Computed values

According to PBEsol ΔSCF on r2SCAN+rVV10 geometries, an O atom (in C5HF6O2; bonded to C, and to Zn of the surface) of reacted hexafluoroacetylacetone (enol) (split into C5HF6O2 (on Zn) and H (on O)) on hydroxylated wurtzite ZnO(10-10), with 3.0 terminal OH, 3.0 bridging OH and 3.0 H2O per nm² (coverage 0.75 per nm²) (remark: its lab check passed, but had no case like this; other products may be lower) has an EB(O 1s) (adsorbate-free surface E_vac = 0, calibrated to one experimental line) of 536.56 eV and an O 1s chemical shift referenced to the substrate's own O 1s line of 1.52 eV.
According to r2SCAN ΔSCF on r2SCAN+rVV10 geometries, a Cu atom (in CHCuO2; bonded to 2 O and C, and to 2 O of the surface) of the adsorbed product of the step O-Cu(hfac)* + HCOOH → O-Cu(O2CH)* + Hhfac (earlier: Cu(hfac)2 binds at O-H and loses hfac as Hhfac) on OH-terminated α-cristobalite SiO2(101) bearing 4.9 single Si–OH groups per square nanometer (adsorbate coverage of 0.61 per nm²) (remark: not checked against measurements; the product may have lower forms; about the mean of a spin-split line; less sure for a transition metal in a compound) has an initial-state part of the Cu 2p3/2 shift (relative to Cu bonded to 2 O and 2 C in gaseous Cu(hfac)(vtms)) of 1.56 eV.
At the DFT (r2SCAN) level, a single interstitial Ir atom in a-Na2Si2O5 (net charge -1, Fermi energy at midgap, cell average over ground-state sites) (remark: not checked against measurements; a learned potential made the glass) shows an E_sol vs. bulk Ir of 4.71 eV and a solution energy with a gas-phase Ir atom as reference of -2.40 eV.
According to ωB97M-V/SMD//B3LYP-D4, the breaking of the Si–C bond in SiF3-CH2SiH3 (model cluster for SiC or SiCO) by aqueous H3PO4 (with 3 extra explicit water molecules and 1 M etchant, via an associative route) (remark: this method missed its lab check) has an E_elec(RC) rel. to isolated reactants of -29.0 kJ/mol, an electronic energy of the first transition state relative to the separated reactants (2 Si-O bonds form) of 10.2 kJ/mol, an adduct-intermediate electronic energy measured from the reactants at infinite separation of -19.1 kJ/mol, a relative electronic energy of transition state 2 (Si-C scission and H transfer, separated reactants as zero) of 85.4 kJ/mol and an electronic energy of the post-reactive complex measured from the reactants at infinite separation of -113.8 kJ/mol.
At the transition-state theory on RPBE//r2SCAN+rVV10 level, the etch step (*Si)2(*SiH)Si(NH2) + HF(g) + HF(g) → (*Si)(*SiH)SiF(NH2) + *SiH + HF(g) (HF breaking the Si-Si back bond, with a second HF as the proton's relay) on NH2/H-terminated Si(100)-(2×1) (one of each per dimer, all NH2 on one side of the row) (supercell cross-section 1.18 nm²) (remark: r2SCAN+rVV10 missed its lab check on barriers; a higher saddle may lie on the way; a lower path may exist; the relay never takes the proton) shows a log₁₀ of the surface reaction rate constant k (s⁻¹) from the adsorbed state at 25 °C of -19.9, a log₁₀ of the surface reaction rate constant k (s⁻¹) from the adsorbed state at 250 °C of -5.3 and a log₁₀ of the surface reaction rate constant k (s⁻¹) from the adsorbed state at 600 °C of 2.6.
At the DFT (r2SCAN) level, interstitial H near the interface of amorphous Al2O3 on amorphous Si3N4 (3.8 Å into the amorphous Si3N4 from interface 2, bonded to 1 N at charge +1, bonded to 1 Si at charge -1, Fermi level at the VBM of amorphous Si3N4, against H2 molecules) (remark: one site in one model; its rebonding leaves an atom further out short of a bond; the H stays a proton, with its electrons on the stack's own atoms; not checked against measurements) shows an E^f (q = 0) of 1.06 eV.
At the LAK with a full core hole on r2SCAN geometries level, a random O atom in amorphous InGaZnO4 of low density (5.24 g/cm³) (defect-free) (remark: such values missed their lab check; a learned potential made the glass) shows an O K-edge XAS centroid (528–548 eV, 1 eV broadening, calibrated to the measured ZnO peak), averaged over the 4 sites bonded to 1 Ga and 2 Zn of 538.57 eV, an O K-edge XAS centroid (528–548 eV, 1 eV broadening, calibrated to the measured ZnO peak), averaged over the 3 sites bonded to 2 In and 1 Ga of 538.46 eV, an O K-edge XAS centroid (528–548 eV, 1 eV broadening, calibrated to the measured ZnO peak), averaged over the 7 sites bonded to 2 In and 2 Zn of 538.39 eV, an O K-edge XAS centroid (528–548 eV, 1 eV broadening, calibrated to the measured ZnO peak), averaged over the 6 sites bonded to 1 In and 2 Ga of 538.48 eV, an O K-edge XAS centroid (528–548 eV, 1 eV broadening, calibrated to the measured ZnO peak, averaged over the 13 O sites bonded to 1 In, 1 Ga and 1 Zn) of 538.42 eV and an O K-edge XAS centroid (528–548 eV, 1 eV broadening, calibrated to the measured ZnO peak, averaged over the 3 O sites bonded to 1 In, 1 Ga and 2 Zn) of 538.54 eV.
According to r2SCAN (VASP), interstitial Na at the antiphase boundary on (110) in GaP (F-43m) (after sliding sideways from the ideal structure, charge +1, relative to its lowest site in the bulk) (remark: not checked against measurements) has a site energy at 1.0 Å from the fault center with 5 Ga and 5 P neighbors of -0.030 eV, a site energy at 1.0 Å from the fault center with 3 P and 1 Ga neighbors of 0.225 eV, a site energy at 2.9 Å from the fault center with 4 Ga and 6 P neighbors of -0.103 eV, a site energy at 2.9 Å from the fault center with 4 P neighbors of 0.218 eV, a site energy at 4.8 Å from the fault center with 4 Ga and 6 P neighbors of 0.009 eV and a site energy at 4.8 Å from the fault center with 4 P neighbors of 0.157 eV.